{"compound": "α-cristobalite SiO2(101) with 4.9 single silanols per nm²", "system": "N atom (in C6H18HfN3OZn; bonded to 2 C, Zn and Hf) of the adsorbed product of the step Zn-O-H* + Hf(NMe2)4 → Zn-O-Hf(NMe2)3* + HNMe2 (earlier: ZnMe2 binds at O-H and loses Me as CH4, then H2O replaces the grafted group's Me with OH, releasing CH4), coverage 0.61 per nm²", "method": "r2SCAN ΔSCF on r2SCAN+rVV10 geometries", "remark": "not checked against measurements; the product may have lower forms", "core-level shift (CLS) of N 1s referenced to the N atom with 2 C and one Hf as nearest neighbors in an isolated Hf(NMe2)4 molecule [eV]": 1.34, "initial-state component of the N 1s XPS chemical shift with respect to N bonded to 2 C and Hf in gaseous tetrakis(dimethylamido)hafnium [eV]": 1.89, "final-state relaxation part of the N 1s chemical shift relative to N bonded to 2 C and one Hf in an isolated Hf(NMe2)4 molecule [eV]": -0.55}